{"formula": "adsorbed layer of O atoms on Ru(10-15)", "case": "periodic surface cell of 1.35 square nanometres", "xc": "rev-vdW-DF2", "average formation energy per adsorbate at a coverage of 0.7 nm⁻², relative to gas-phase O2 [eV]": -3.20, "average formation energy per adsorbate at a coverage of 3.0 nm⁻², relative to gas-phase O2 [eV]": -3.11, "average formation energy per adsorbate at a coverage of 5.9 nm⁻², relative to gas-phase O2 [eV]": -2.79, "average formation energy per adsorbate at a coverage of 8.9 nm⁻², relative to gas-phase O2 [eV]": -2.59, "average formation energy per adsorbate at a coverage of 11.8 nm⁻², relative to gas-phase O2 [eV]": -2.42, "average formation energy per adsorbate at a coverage of 13.3 nm⁻², relative to gas-phase O2 [eV]": -2.32}
{"formula": "adlayer of Cp on Si-terminated tetragonal MoSi2(112)", "case": "periodic surface cell of 1.65 square nanometres", "xc": "rev-vdW-DF2", "remark": "not checked against measurements", "average formation energy per adsorbed species at 0.6 per square nanometre, relative to CH4 and H2 in the gas phase [eV]": 5.01, "average formation energy per adsorbed species at 1.2 per square nanometre, relative to CH4 and H2 in the gas phase [eV]": 5.01, "average formation energy per adsorbed species at 1.8 per square nanometre, relative to CH4 and H2 in the gas phase [eV]": 5.12, "average formation energy per adsorbed species at 2.4 per square nanometre, relative to CH4 and H2 in the gas phase [eV]": 5.14, "average formation energy per adsorbed species at 3.0 per square nanometre, relative to CH4 and H2 in the gas phase [eV]": 5.15, "average formation energy per adsorbed species at 3.6 per square nanometre, relative to CH4 and H2 in the gas phase [eV]": 5.19}
{"formula": "adsorbed layer of P atoms on Mo(110)", "case": "periodic surface cell of 1.12 square nanometres", "xc": "r2SCAN+rVV10//rev-vdW-DF2", "average formation energy per adsorbed species at 14.3 per square nanometre, relative to PH3 and H2 in the gas phase [eV]": -1.36, "average formation energy per adsorbed species at 15.2 per square nanometre, relative to PH3 and H2 in the gas phase [eV]": -1.25}
{"formula": "an adlayer of OH on Rh(111)", "case": "1.01 nm² cell", "xc": "RPBE//rev-vdW-DF2", "average formation energy per adsorbed species at 1.0 per square nanometre, relative to H2O and H2 in the gas phase [eV]": 0.54, "average formation energy per adsorbed species at 4.0 per square nanometre, relative to H2O and H2 in the gas phase [eV]": 0.42, "average formation energy per adsorbed species at 7.9 per square nanometre, relative to H2O and H2 in the gas phase [eV]": 0.40, "average formation energy per adsorbed species at 11.9 per square nanometre, relative to H2O and H2 in the gas phase [eV]": 0.55, "average formation energy per adsorbed species at 13.9 per square nanometre, relative to H2O and H2 in the gas phase [eV]": 0.67, "average formation energy per adsorbed species at 15.9 per square nanometre, relative to H2O and H2 in the gas phase [eV]": 0.73}